Calculated properties

Q: What does HSE06 ΔSCF on r2SCAN geometries give for an In atom (neighbours O at 2.11, 2.15 and 2.26 Å; H at 1.84 and 1.87 Å; nearest metal In at 3.18 Å; 1.74 Å from the defect) at an O vacancy holding two H (charge 0; as two H on metals; the missing O was bonded to 3 In and 1 Zn; nearest metals In at 1.7 Å, Zn at 2.3 Å, In at 2.4 Å, In at 2.7 Å and In at 3.6 Å) in indium zinc oxide (amorphous, 1 In per 3 Zn) (remark: not checked against measurements; a learned potential made the glass)?
A: The core-level In 3d binding-energy shift (relative to its element's mean in the defect-free film) is 0.01 eV.

Q: What does HSE06 ΔSCF on r2SCAN geometries give for an In atom (with a share of the trapped electrons; neighbours O at 2.13, 2.14, 2.22 and 2.25 Å; H at 2.33 Å; nearest metal Ga at 2.62 Å; 1.63 Å from the defect) at an O vacancy holding one H (charge -1; as H on metal; the missing O was bonded to 2 In and 1 Ga; nearest metals In at 1.6 Å, Ga at 1.8 Å, In at 2.5 Å, Ga at 3.1 Å and Ga at 3.3 Å) in indium gallium oxide (amorphous, 1 In per 2 Ga) (remark: not checked against measurements; a learned potential made the glass; metals trap two of the electrons, and in HSE06 such forms are almost never as stable as charge +1; without the cell's charged background, about 0.2 eV higher per unit of positive charge)?
A: The core-level In 3d binding-energy shift (relative to its element's mean in the defect-free film) is -0.55 eV.

Q: What does LAK ΔSCF on r2SCAN geometries give for an In atom (neighbours O at 2.08, 2.26, 2.27, 2.28 and 2.31 Å; H at 1.83 Å; nearest metal Ga at 3.22 Å; 1.83 Å from the defect) at interstitial H (charge -1; as H on metal; nearest metals In at 1.8 Å, In at 2.2 Å, Ga at 2.7 Å, Zn at 2.8 Å and Ga at 2.9 Å) in amorphous In-Ga-Zn oxide (In:Ga:Zn = 2:1:2) (remark: not checked against measurements; a learned potential made the glass; usually not the lowest form at this charge; without the cell's charged background, about 0.2 eV higher per unit of positive charge)?
A: The core-level In 3d binding-energy shift (relative to its element's mean in the defect-free film) is -0.06 eV.

Task: estimate the HSE06 ΔSCF on r2SCAN geometries result for an In atom (with a share of the trapped electrons; neighbours O at 2.14, 2.15, 2.18 and 2.39 Å; nearest metal In at 2.98 Å; 2.41 Å from the defect) at interstitial H (charge -1; as a hydroxyl; nearest metals In at 2.4 Å, In at 2.5 Å, Zn at 2.6 Å, In at 2.7 Å and In at 2.8 Å) in indium zinc oxide (amorphous, 2 In per 1 Zn) (remark: not checked against measurements; a learned potential made the glass; it may ionize in a larger cell; metals trap two of the electrons, and in HSE06 such forms are almost never as stable as charge +1; includes a lasting rearrangement of the glass; without the cell's charged background, about 0.2 eV higher per unit of positive charge).
Answer: core-level In 3d binding-energy shift (relative to its element's mean in the defect-free film) -0.31 eV

Q: What does LAK ΔSCF on r2SCAN geometries give for an In atom (with a share of the trapped electrons; neighbours O at 2.08, 2.11 and 2.18 Å; nearest metal Ga at 2.71 Å; 1.66 Å from the defect) at an O vacancy (charge 0; the missing O was bonded to 2 In and 1 Ga; nearest metals Ga at 1.5 Å, In at 1.7 Å, In at 2.5 Å, Ga at 2.8 Å and Zn at 3.1 Å) in amorphous In-Ga-Zn oxide (In:Ga:Zn = 2:3:1) (remark: not checked against measurements; a learned potential made the glass)?
A: The core-level In 3d binding-energy shift (relative to its element's mean in the defect-free film) is -0.31 eV.

Task: estimate the LAK ΔSCF on r2SCAN geometries result for an In atom (neighbours O at 2.08, 2.25, 2.26, 2.27 and 2.29 Å; H at 1.97 Å; nearest metal Zn at 2.91 Å; 1.97 Å from the defect) at an O vacancy holding one H (charge -1; as H on metal; the missing O was bonded to 3 In and 1 Zn; nearest metals In at 2.0 Å, In at 2.1 Å, Zn at 2.4 Å, Zn at 3.2 Å and Zn at 3.2 Å) in amorphous indium gallium zinc oxide with an atomic ratio of In:Ga:Zn = 2:1:3 (remark: not checked against measurements; a learned potential made the glass; it may ionize in a larger cell; metals trap two of the electrons, and in HSE06 such forms are almost never as stable as charge +1; includes a lasting rearrangement of the glass; without the cell's charged background, about 0.2 eV higher per unit of positive charge).
Answer: core-level In 3d binding-energy shift (relative to its element's mean in the defect-free film) 0.00 eV

Q: What does LAK ΔSCF on r2SCAN geometries give for an In atom (neighbours O at 2.15, 2.15, 2.16, 2.26, 2.30 and 2.37 Å; nearest metal Ga at 3.04 Å; 3.56 Å from the defect) at interstitial H (charge +1; as a hydroxyl; nearest metals Ga at 2.4 Å, Ga at 2.4 Å, In at 2.8 Å, In at 2.9 Å and Ga at 3.0 Å) in indium gallium oxide (amorphous, 1 In per 1 Ga) (remark: not checked against measurements; a learned potential made the glass; includes a lasting rearrangement of the glass; without the cell's charged background, about 0.2 eV higher per unit of positive charge)?
A: The core-level In 3d binding-energy shift (relative to its element's mean in the defect-free film) is 0.50 eV.

Task: estimate the r2SCAN ΔSCF result for an In atom (with a share of the trapped electrons; neighbours O at 2.15, 2.20, 2.22, 2.32 and 2.48 Å; nearest metal In at 2.82 Å; 3.98 Å from the defect) at interstitial H (charge -1; as a hydroxyl; nearest metals In at 2.5 Å, In at 2.6 Å, In at 2.7 Å, In at 2.8 Å and In at 2.9 Å) in In2O3 (amorphous) (remark: not checked against measurements; a learned potential made the glass; it may ionize in a larger cell; metals trap two of the electrons, and in HSE06 such forms are almost never as stable as charge +1; includes a lasting rearrangement of the glass; without the cell's charged background, about 0.2 eV higher per unit of positive charge).
Answer: core-level In 3d binding-energy shift (relative to its element's mean in the defect-free film) -0.07 eV

Task: estimate the PBEsol ΔSCF on HSE06 geometries result for an In atom (bonded to 5 O at 2.03 to 2.50 Å; 2.4 Å from the defect's centre; 3.1 Å into the amorphous In2O3 from the interface) at an O vacancy (charge 0; 1.3 Å into the amorphous In2O3 from the interface) in a stack of bilayer of a-HfO2 on top of a-In2O3 (remark: atoms' shifts narrowly missed their lab check; one small model of the interface).
Answer: core-level In 3d binding-energy shift (relative to the mean line inside the amorphous In2O3 without the defect) -0.02 eV, initial-state part of the In 3d shift (relative to the mean line inside the amorphous In2O3 without the defect) 0.33 eV and final-state (screening) part of the In 3d shift (relative to the mean line inside the amorphous In2O3 without the defect) -0.35 eV

Q: What does LAK ΔSCF on r2SCAN geometries give for an In atom (neighbours O at 2.07, 2.10, 2.11, 2.13 and 2.24 Å; nearest metal In at 3.07 Å) in indium zinc oxide (amorphous, 1 In per 1 Zn) (pristine structure from quench run 6) (remark: not checked against measurements; a learned potential made the glass)?
A: The core-level In 3d binding-energy shift (relative to its element's mean in the defect-free film) is -0.24 eV.

Task: estimate the r2SCAN ΔSCF result for an In atom (with a share of the trapped electrons; neighbours O at 2.07, 2.13 and 2.18 Å; nearest metal Zn at 2.80 Å; 1.58 Å from the defect) at an O vacancy (charge 0; the missing O was bonded to 1 In, 2 Ga and 1 Zn; nearest metals In at 1.6 Å, Ga at 2.0 Å, Zn at 2.1 Å, Ga at 2.2 Å and Zn at 3.6 Å) in amorphous indium gallium zinc oxide with an atomic ratio of In:Ga:Zn = 1:3:2 (remark: not checked against measurements; a learned potential made the glass).
Answer: core-level In 3d binding-energy shift (relative to its element's mean in the defect-free film) -0.60 eV

Q: What does LAK ΔSCF on r2SCAN geometries give for an In atom (with a share of the trapped electrons; neighbours O at 2.10, 2.25, 2.25, 2.44 and 2.44 Å; nearest metal In at 2.78 Å; 3.85 Å from the defect) at interstitial H (charge -1; as a hydroxyl; nearest metals In at 2.7 Å, In at 2.7 Å, In at 2.9 Å, In at 3.3 Å and In at 3.3 Å) in indium zinc oxide (amorphous, 5 In per 1 Zn) (remark: not checked against measurements; a learned potential made the glass; metals trap two of the electrons, and in HSE06 such forms are almost never as stable as charge +1; includes a lasting rearrangement of the glass; without the cell's charged background, about 0.2 eV higher per unit of positive charge)?
A: The core-level In 3d binding-energy shift (relative to its element's mean in the defect-free film) is -0.15 eV.

Task: estimate the LAK ΔSCF on r2SCAN geometries result for an In atom (neighbours O at 2.04, 2.04, 2.07, 2.33 and 2.48 Å; nearest metal In at 3.25 Å; 2.59 Å from the defect) at an O vacancy (charge +2; the missing O was bonded to 4 In; nearest metals In at 2.0 Å, In at 2.6 Å, In at 2.6 Å, In at 2.7 Å and In at 3.6 Å) in amorphous In-Ga-Zn oxide (In:Ga:Zn = 4:1:1) (remark: not checked against measurements; a learned potential made the glass; includes a lasting rearrangement of the glass; without the cell's charged background, about 0.2 eV higher per unit of positive charge).
Answer: core-level In 3d binding-energy shift (relative to its element's mean in the defect-free film) 0.45 eV

Q: What does r2SCAN ΔSCF give for a P–C defect pair (P_In–C_P) in zinc blende InP (charge -1, atom: In with 1 C at 2.32 Å and 3 P at 2.58 to 2.59 Å, 2.3 Å from the defect) (remark: such values missed their lab check, which had only other elements; one k-point can split like atoms by about 0.3 eV)?
A: The core-level In 3d binding-energy shift (relative to the perfect crystal) is -0.13 eV, the initial-state part of the In 3d shift (relative to the perfect crystal) is -0.12 eV and the final-state (screening) part of the In 3d shift (relative to the perfect crystal) is -0.01 eV.

Task: estimate the HSE06 ΔSCF result for an In atom (bonded to 5 O at 2.08 to 2.26 Å; 2.7 Å from the defect's centre; 0.8 Å into the bixbyite In2O3 from the interface) at an O vacancy with added F (charge +1; 1.4 Å into the amorphous Al2O3 from the interface) in a stack of amorphous-Al2O3/bixbyite-In2O3(001) stack (remark: atoms' shifts narrowly missed their lab check; one small model of the interface).
Answer: core-level In 3d binding-energy shift (relative to the mean line inside the bixbyite In2O3 without the defect) 0.80 eV

Task: estimate the PBEsol ΔSCF on HSE06 geometries result for an In atom (bonded to 5 O at 2.05 to 2.34 Å and 1 F at 2.32 Å; bonded to the added F; 3.3 Å into the amorphous In3GaZn2O8 from the interface) at an O vacancy with added F (charge +1; 2.8 Å into the amorphous In3GaZn2O8 from the interface) in a stack of amorphous HfO2 on amorphous In3GaZn2O8 (remark: atoms' shifts narrowly missed their lab check; one small model of the interface).
Answer: core-level In 3d binding-energy shift (relative to the mean line inside the amorphous In3GaZn2O8 without the defect) 0.42 eV, initial-state part of the In 3d shift (relative to the mean line inside the amorphous In3GaZn2O8 without the defect) 0.35 eV and final-state (screening) part of the In 3d shift (relative to the mean line inside the amorphous In3GaZn2O8 without the defect) 0.07 eV

Q: What does HSE06 ΔSCF on r2SCAN geometries give for an In atom (neighbours O at 2.15, 2.28, 2.29, 2.29 and 2.35 Å; H at 1.73 Å; nearest metal Ga at 3.16 Å; 1.73 Å from the defect) at interstitial H (charge -1; as H on metal; nearest metals In at 1.7 Å, Ga at 2.4 Å, Ga at 2.9 Å, In at 2.9 Å and In at 3.2 Å) in amorphous indium gallium zinc oxide with an atomic ratio of In:Ga:Zn = 3:1:1 (remark: not checked against measurements; a learned potential made the glass; usually not the lowest form at this charge; without the cell's charged background, about 0.2 eV higher per unit of positive charge)?
A: The core-level In 3d binding-energy shift (relative to its element's mean in the defect-free film) is -0.30 eV.

Task: estimate the HSE06 ΔSCF on r2SCAN geometries result for an In atom (with a share of the trapped electrons; neighbours O at 2.16, 2.18, 2.22, 2.33 and 2.50 Å; nearest metal In at 2.90 Å; 1.94 Å from the defect) at an O vacancy (charge 0; the missing O was bonded to 3 In; nearest metals In at 1.9 Å, In at 1.9 Å, In at 2.5 Å, In at 3.0 Å and Ga at 3.4 Å) in amorphous indium gallium zinc oxide with an atomic ratio of In:Ga:Zn = 3:2:1 (remark: not checked against measurements; a learned potential made the glass).
Answer: core-level In 3d binding-energy shift (relative to its element's mean in the defect-free film) -0.34 eV

Task: estimate the LAK ΔSCF on r2SCAN geometries result for an In atom (with a share of the trapped electrons; neighbours O at 2.17, 2.23, 2.23 and 2.28 Å; nearest metal In at 3.07 Å; 5.59 Å from the defect) at interstitial H (charge -1; as a hydroxyl; nearest metals In at 2.6 Å, In at 2.6 Å, Ga at 2.8 Å, Ga at 2.9 Å and In at 2.9 Å) in indium gallium oxide (amorphous, 2 In per 1 Ga) (remark: not checked against measurements; a learned potential made the glass; it may ionize in a larger cell; metals trap two of the electrons, and in HSE06 such forms are almost never as stable as charge +1; includes a lasting rearrangement of the glass; without the cell's charged background, about 0.2 eV higher per unit of positive charge).
Answer: core-level In 3d binding-energy shift (relative to its element's mean in the defect-free film) -0.60 eV

Task: estimate the PBEsol ΔSCF on HSE06 geometries result for an In atom (bonded to 6 O at 2.07 to 2.38 Å; 3.4 Å from the defect's centre; 0.1 Å into the amorphous InGaZnO4 from the interface) at an O vacancy with added H and F (charge +2; 0.9 Å into the amorphous InGaZnO4 from the interface) in a stack of a-SiO2 on a-InGaZnO4 (model 2) (remark: atoms' shifts narrowly missed their lab check; one small model of the interface).
Answer: core-level In 3d binding-energy shift (relative to the mean line inside the amorphous InGaZnO4 without the defect) 0.68 eV, initial-state part of the In 3d shift (relative to the mean line inside the amorphous InGaZnO4 without the defect) 0.48 eV and final-state (screening) part of the In 3d shift (relative to the mean line inside the amorphous InGaZnO4 without the defect) 0.20 eV

Task: estimate the HSE06 ΔSCF on r2SCAN geometries result for an In atom (with a share of the trapped electrons; neighbours O at 2.13, 2.29 and 2.35 Å; nearest metal Zn at 2.95 Å; 1.5 Å from the defect) at an O vacancy (charge 0; the missing O was bonded to 2 In and 2 Zn; nearest metals In at 1.5 Å, Zn at 2.0 Å, In at 2.5 Å, Zn at 2.5 Å and Zn at 3.3 Å) in indium zinc oxide (amorphous, 1 In per 5 Zn) (remark: not checked against measurements; a learned potential made the glass; includes a lasting rearrangement of the glass).
Answer: core-level In 3d binding-energy shift (relative to its element's mean in the defect-free film) -0.12 eV

Q: What does LAK ΔSCF on r2SCAN geometries give for an In atom (neighbours O at 2.09, 2.16, 2.18, 2.21 and 2.29 Å; H at 1.92 Å; nearest metal In at 3.15 Å; 1.92 Å from the defect) at an O vacancy holding two H (charge +2; as one H on metal and a hydroxyl; the missing O was bonded to 3 In and 1 Ga; nearest metals In at 2.1 Å, Ga at 2.2 Å, In at 2.2 Å, In at 2.5 Å and In at 3.4 Å) in indium gallium oxide (amorphous, 3 In per 1 Ga) (remark: not checked against measurements; a learned potential made the glass; without the cell's charged background, about 0.2 eV higher per unit of positive charge)?
A: The core-level In 3d binding-energy shift (relative to its element's mean in the defect-free film) is 0.02 eV.

Q: What does HSE06 ΔSCF give for an In atom (bonded to 5 O at 2.03 to 2.29 Å; 2.7 Å from the defect's centre; 1.3 Å into the amorphous InGaZnO4 from the interface) at an O vacancy (charge +2; 2.4 Å into the amorphous InGaZnO4 from the interface) in a stack of amorphous HfO2 on amorphous InGaZnO4 (remark: atoms' shifts narrowly missed their lab check; one small model of the interface; includes a wider rearrangement of the stack; atoms move off their sites)?
A: The core-level In 3d binding-energy shift (relative to the mean line inside the amorphous InGaZnO4 without the defect) is 0.29 eV.

Task: estimate the r2SCAN ΔSCF result for a metal with a share of the trapped electrons at interstitial H (charge -1; with two electrons trapped on metals) in amorphous In-Zn oxide (In:Zn = 1:2) (remark: not checked against measurements; a learned potential made the glass; without the cell's charged background, about 0.2 eV higher per unit of positive charge; most sites may ionize in a larger cell; most sites include a lasting rearrangement of the glass; most sites are probably less stable than at charge +1).
Answer: core-level In 3d binding-energy shift (relative to its element's mean in the defect-free film, mean over 32 sites where that is In) -0.35 eV, core-level In 3d binding-energy shift (relative to its element's mean in the defect-free film, lowest of 32 sites where that is In) -0.89 eV, core-level In 3d binding-energy shift (relative to its element's mean in the defect-free film, highest of 32 sites where that is In) 0.26 eV, core-level In 3d binding-energy shift (relative to its element's mean in the defect-free film, mean over the 12 sites where it's bonded to 3 O) -0.27 eV, core-level In 3d binding-energy shift (relative to its element's mean in the defect-free film, mean over the 16 sites where it's bonded to 4 O) -0.43 eV and core-level In 3d binding-energy shift (relative to its element's mean in the defect-free film, mean over the 4 sites where it's bonded to 5 O) -0.28 eV